Calculated properties

| crystal | system | theory | remark | substitution energy [eV] |
|---|---|---|---|---|
| SC16 gallium arsenide | P atom occupying a Ga lattice site (P_Ga), sublattice concentration 1/16 | PBEsol+D3(BJ) | doubtful: it includes the strain energy of another functional's geometry | 1.27 |